LDA predicts that Hf0.25Zr0.75O2 (polar orthorhombic Pca2₁) doped with Ba on 3.12% of the cation sublattice and charge-balanced by vacancies on 1.56% of O sites (zero stress, single Zr24Hf7BaO63 SQS, single domain, axis 1 ∥ long axis, axis 3 ∥ P (fluorite reference)) (remark: not checked against measurements) has a stiffness tensor element c11 of 386 GPa, a stiffness tensor element c22 of 359 GPa, a stiffness tensor element c33 of 354 GPa, a stiffness tensor element c23 of 120 GPa, a stiffness tensor element c13 of 122 GPa and a stiffness tensor element c12 of 153 GPa.

r2SCAN predicts that Mg and Sn co-doped wurtzite GaN (16.7% and 16.7% of cation sites, respectively) (no applied stress, one SQS realization with cell contents Ga32Mg8Sn8N48, uniformly poled (one domain)) (remark: not checked against measurements) has a stiffness tensor element c11 of 301 GPa, a stiffness tensor element c12 of 118 GPa, a stiffness tensor element c13 of 91 GPa, a stiffness tensor element c33 of 312 GPa and a stiffness tensor element c44 of 81 GPa.

r2SCAN gives Hf0.5Zr0.5O2 (polar orthorhombic Pca2₁) doped with Li on 6.25% of the cation sublattice and charge-balanced by vacancies on 4.69% of O sites (zero stress, single Hf15Zr15Li2O61 SQS, single domain, axis 1 ∥ long axis, axis 3 ∥ P (fluorite reference)) (remark: not checked against measurements; the polar phase is strongly distorted) a stiffness tensor element c11 of 281 GPa, a stiffness tensor element c22 of 372 GPa, a stiffness tensor element c33 of 385 GPa, a stiffness tensor element c23 of 126 GPa, a stiffness tensor element c13 of 90 GPa and a stiffness tensor element c12 of 121 GPa.

r2SCAN gives wurtzite Zn0.67Mg0.33O with Ge on 4.17% of the cation sites and compensating vacancies on 4.17% of the cation sites (stress-free, one quasi-random Zn28Mg16Ge2O48 cell, single domain) (remark: not checked against measurements) a stiffness tensor element c11 of 184 GPa, a stiffness tensor element c12 of 104 GPa, a stiffness tensor element c13 of 88 GPa, a stiffness tensor element c33 of 156 GPa and a stiffness tensor element c44 of 42 GPa.

PBEsol predicts that Hf0.5Zr0.5O2:(Sc,F) in the polar Pca2₁ phase, 3.12% cation-site Sc and 1.56% anion-site F (zero stress, single Zr16Hf15ScO63F SQS, single domain, axis 1 ∥ long axis, axis 3 ∥ P (fluorite reference)) (remark: not checked against measurements) has a stiffness tensor element c11 of 376 GPa, a stiffness tensor element c22 of 383 GPa, a stiffness tensor element c33 of 375 GPa, a stiffness tensor element c23 of 128 GPa, a stiffness tensor element c13 of 114 GPa and a stiffness tensor element c12 of 148 GPa.

LDA predicts that polar orthorhombic (Pca21) Hf0.5Zr0.5O2 with Sr on 3.12% of the cation sites and W on 3.12% of the cation sites (stress-free, one quasi-random Hf15Zr15SrWO64 cell, single domain, axis 1 the long one and 3 along the polarization as counted from fluorite) (remark: not checked against measurements) has a stiffness tensor element c11 of 384 GPa, a stiffness tensor element c22 of 390 GPa, a stiffness tensor element c33 of 365 GPa, a stiffness tensor element c23 of 134 GPa, a stiffness tensor element c13 of 123 GPa and a stiffness tensor element c12 of 158 GPa.

PBEsol gives ZrO2:(Sc,H) in the polar Pca2₁ phase, 3.12% cation-site Sc and 1.56% anion-site H (zero stress, single Zr31ScO63H SQS, single domain, axis 1 ∥ long axis, axis 3 ∥ P (fluorite reference)) (remark: not checked against measurements) a stiffness tensor element c11 of 363 GPa, a stiffness tensor element c22 of 370 GPa, a stiffness tensor element c33 of 362 GPa, a stiffness tensor element c23 of 125 GPa, a stiffness tensor element c13 of 111 GPa and a stiffness tensor element c12 of 144 GPa.

LDA predicts that Al,Sc-codoped polar orthorhombic (Pca2_1) HfO2 with Al on 3.12% and Sc on 3.12% of the cation sites and compensating vacancies on 1.56% of the O sites (zero stress, single Hf30AlScO63 SQS, single domain, axis 1 ∥ long axis, axis 3 ∥ P (fluorite reference)) (remark: not checked against measurements) has a stiffness tensor element c11 of 396 GPa, a stiffness tensor element c22 of 399 GPa, a stiffness tensor element c33 of 377 GPa, a stiffness tensor element c23 of 134 GPa, a stiffness tensor element c13 of 125 GPa and a stiffness tensor element c12 of 161 GPa.

LDA predicts that Be and Zr co-doped wurtzite GaN (4.17% and 4.17% of cation sites, respectively) (no applied stress, one SQS realization with cell contents Ga44Be2Zr2N48, uniformly poled (one domain)) (remark: not checked against measurements) has a stiffness tensor element c11 of 349 GPa, a stiffness tensor element c12 of 138 GPa, a stiffness tensor element c13 of 107 GPa, a stiffness tensor element c33 of 381 GPa and a stiffness tensor element c44 of 91 GPa.

r2SCAN+rVV10 predicts that Se-for-anion substituted Pca21 HfO2, 1.56% of the anion sites (zero external stress, Hf32O63Se periodic cell, one domain, index 1 for the long axis and 3 for the polar axis, pointing along P relative to fluorite) (remark: not checked against measurements) has a stiffness tensor element c11 of 398 GPa, a stiffness tensor element c22 of 399 GPa, a stiffness tensor element c33 of 387 GPa, a stiffness tensor element c23 of 132 GPa, a stiffness tensor element c13 of 114 GPa and a stiffness tensor element c12 of 159 GPa.

r2SCAN+rVV10 predicts that polar orthorhombic (Pca21) HfO2 with La on 3.12% of the cation sites and V on 3.12% of the cation sites (zero stress, single Hf30LaVO64 SQS, single domain, axis 1 ∥ long axis, axis 3 ∥ P (fluorite reference)) (remark: not checked against measurements) has a stiffness tensor element c11 of 314 GPa, a stiffness tensor element c22 of 387 GPa, a stiffness tensor element c33 of 377 GPa, a stiffness tensor element c23 of 126 GPa, a stiffness tensor element c13 of 90 GPa and a stiffness tensor element c12 of 120 GPa.

r2SCAN+rVV10 gives polar orthorhombic (Pca21) HfO2 with La on 6.25% of the cation sites and P on 6.25% of the cation sites (zero stress, single Hf28La2P2O64 SQS, single domain, axis 1 ∥ long axis, axis 3 ∥ P (fluorite reference)) (remark: not checked against measurements; the polar phase is strongly distorted) a stiffness tensor element c11 of 265 GPa, a stiffness tensor element c22 of 322 GPa, a stiffness tensor element c33 of 340 GPa, a stiffness tensor element c23 of 123 GPa, a stiffness tensor element c13 of 115 GPa and a stiffness tensor element c12 of 120 GPa.

PBEsol predicts that HfO2 (polar orthorhombic Pca2₁) doped with Ba on 6.25% of the cation sublattice and charge-balanced by vacancies on 3.12% of O sites ((001) film, -2% biaxial strain, Hf30Ba2O62 SQS cell, single domain, axis 1 = long axis, axis 3 ∥ P (fluorite reference)) (remark: not checked against measurements) has a stiffness tensor element c11 of 402 GPa, a stiffness tensor element c22 of 328 GPa, a stiffness tensor element c33 of 360 GPa, a stiffness tensor element c23 of 125 GPa, a stiffness tensor element c13 of 129 GPa and a stiffness tensor element c12 of 168 GPa.

LDA gives polar orthorhombic (Pca21) Hf0.5Zr0.5O2 with Ba on 6.25% of the cation sites and W on 6.25% of the cation sites (stress-free, one quasi-random Hf14Zr14Ba2W2O64 cell, single domain, axis 1 the long one and 3 along the polarization as counted from fluorite) (remark: not checked against measurements) a stiffness tensor element c11 of 335 GPa, a stiffness tensor element c22 of 363 GPa, a stiffness tensor element c33 of 340 GPa, a stiffness tensor element c23 of 139 GPa, a stiffness tensor element c13 of 118 GPa and a stiffness tensor element c12 of 147 GPa.

r2SCAN+rVV10 predicts that Be and Ge co-doped wurtzite GaN (12.5% and 12.5% of cation sites, respectively) (no applied stress, one SQS realization with cell contents Ga36Be6Ge6N48, uniformly poled (one domain)) (remark: not checked against measurements) has a stiffness tensor element c11 of 369 GPa, a stiffness tensor element c12 of 130 GPa, a stiffness tensor element c13 of 94 GPa, a stiffness tensor element c33 of 396 GPa and a stiffness tensor element c44 of 101 GPa.

LDA gives polar orthorhombic (Pca21) HfO2 with Ca on 6.25% of the cation sites and Nb on 12.5% of the cation sites (zero stress, single Hf26Nb4Ca2O64 SQS, single domain, axis 1 ∥ long axis, axis 3 ∥ P (fluorite reference)) (remark: not checked against measurements; linear only in small strains) a stiffness tensor element c11 of 389 GPa, a stiffness tensor element c22 of 398 GPa, a stiffness tensor element c33 of 394 GPa, a stiffness tensor element c23 of 139 GPa, a stiffness tensor element c13 of 131 GPa and a stiffness tensor element c12 of 157 GPa.